{"compound": "orthorhombic Cu₂InAlO₄", "space_group": "Pnnm, #58", "system": "neutral In_{Al} defect, supercell size: 32 atoms, reference: pure elements", "method": "PBE", "formation energy E_f [eV]": 3.86}
{"compound": "InAlN2", "space_group": "Pmn21", "system": "neutral Al-on-In antisite, 32-atom cell, from the pure elements", "method": "RPBE", "remark": "doubtful: it includes the strain energy of another functional's geometry", "formation energy E_f [eV]": -3.02}